Simulation summary

β-AlGa0.5In0.5O3/β-In0.5Al1.5O3 heterojunction, coherently strained to (001)-oriented β-In0.5Al1.5O3
functional: a dielectric-dependent hybrid + SOC
electron barrier from the first layer into the second layer: 0.654 eV
calculated bandgap of the first layer: 5.141 eV
calculated bandgap of the second layer: 6.105 eV

Ga0.625In0.375As/In0.0625Al0.9375As0.4375P0.5625 heterojunction, coherently strained to (001)-oriented GaAs
functional: HSE06 + SOC
electron barrier from the first layer into the second layer: 0.244 eV
hole barrier from the first layer into the second layer: 0.864 eV
calculated bandgap of the first layer: 0.823 eV
calculated bandgap of the second layer: 1.932 eV

Ge0.625Si0.375/Si heterojunction, coherently strained to (110)-oriented Si
functional: HSE06 + SOC
electron barrier from the first layer into the second layer: -0.130 eV
hole barrier from the first layer into the second layer: 0.678 eV
calculated bandgap of the first layer: 0.575 eV
calculated bandgap of the second layer: 1.123 eV

PbSnO3/Sr0.5Pb0.5Sn0.25Ti0.75O3 on Sr0.5Pb0.5Sn0.25Ti0.75O3(001)
functional: a dielectric-dependent hybrid + SOC
remark: this method failed a lab check: barrier for electrons
electron barrier from the first layer into the second layer: -0.208 eV

β-In0.5Al0.5GaO3/β-Al0.5In0.25Ga1.25O3 heterojunction, coherently strained to (010)-oriented β-Ga2O3
functional: a dielectric-dependent hybrid + SOC
electron barrier from the first layer into the second layer: 0.346 eV
calculated bandgap of the first layer: 4.691 eV
calculated bandgap of the second layer: 5.172 eV

Mg0.8125Hg0.1875Se/Hg0.25Zn0.125Mg0.625Se heterojunction, coherently strained to (001)-oriented Mg0.8125Hg0.1875Se
functional: HSE06 + SOC
electron barrier from the first layer into the second layer: -0.195 eV
hole barrier from the first layer into the second layer: -0.228 eV
calculated bandgap of the first layer: 2.466 eV
calculated bandgap of the second layer: 2.043 eV

GaAs/In0.25Ga0.75As0.4375P0.5625 heterojunction, coherently strained to (001)-oriented GaAs
functional: HSE06 + SOC
electron barrier from the first layer into the second layer: 0.077 eV
hole barrier from the first layer into the second layer: 0.217 eV
calculated bandgap of the first layer: 1.304 eV
calculated bandgap of the second layer: 1.598 eV

InP/Al0.1875In0.8125P heterojunction, coherently strained to (001)-oriented Al0.1875In0.8125P
functional: HSE06 + SOC
electron barrier from the first layer into the second layer: 0.258 eV
hole barrier from the first layer into the second layer: 0.160 eV
calculated bandgap of the first layer: 1.405 eV
calculated bandgap of the second layer: 1.822 eV

NaTaO3/BaTiO3 heterojunction, coherently strained to (001)-oriented SrTiO3
functional: a dielectric-dependent hybrid + SOC
remark: this method failed a lab check: barrier for electrons
electron barrier from the first layer into the second layer: -0.609 eV

AlP0.6875As0.3125/Al0.3125Ga0.6875As0.625P0.375 heterojunction, coherently strained to (001)-oriented GaAs
functional: HSE06 + SOC
electron barrier from the first layer into the second layer: 0.481 eV
hole barrier from the first layer into the second layer: -0.495 eV
calculated bandgap of the first layer: 1.880 eV
calculated bandgap of the second layer: 1.866 eV

GaP0.125As0.875/AlSb0.25P0.75 heterojunction, coherently strained to (001)-oriented GaAs
functional: HSE06 + SOC
electron barrier from the first layer into the second layer: -0.224 eV
hole barrier from the first layer into the second layer: 0.328 eV
calculated bandgap of the first layer: 1.401 eV
calculated bandgap of the second layer: 1.504 eV

ZnTe0.3125S0.6875/Mg0.9375Hg0.0625S heterojunction, coherently strained to (001)-oriented GaAs
functional: HSE06 + SOC
electron barrier from the first layer into the second layer: 0.042 eV
hole barrier from the first layer into the second layer: 1.734 eV
calculated bandgap of the first layer: 2.033 eV
calculated bandgap of the second layer: 3.809 eV

Ga0.75Al0.25As/In0.25Al0.75As0.8125P0.1875 heterojunction, coherently strained to (001)-oriented Ga0.75Al0.25As
functional: HSE06 + SOC
electron barrier from the first layer into the second layer: -0.039 eV
hole barrier from the first layer into the second layer: 0.280 eV
calculated bandgap of the first layer: 1.620 eV
calculated bandgap of the second layer: 1.861 eV

Al0.25In0.75As/InAs heterojunction, coherently strained to (001)-oriented InAs
functional: HSE06 + SOC
electron barrier from the first layer into the second layer: -0.315 eV
hole barrier from the first layer into the second layer: -0.059 eV
calculated bandgap of the first layer: 0.674 eV
calculated bandgap of the second layer: 0.300 eV

GaSb/GaSb0.875As0.125 heterojunction, coherently strained to (001)-oriented InAs
functional: HSE06 + SOC
electron barrier from the first layer into the second layer: -0.162 eV
hole barrier from the first layer into the second layer: 0.039 eV
calculated bandgap of the first layer: 0.610 eV
calculated bandgap of the second layer: 0.487 eV

GaN/Ga0.4375Al0.5625N heterojunction, coherently strained to (0001)-oriented GaN
functional: HSE06 + SOC
electron barrier from the first layer into the second layer: 0.648 eV
calculated bandgap of the first layer: 3.223 eV
calculated bandgap of the second layer: 4.217 eV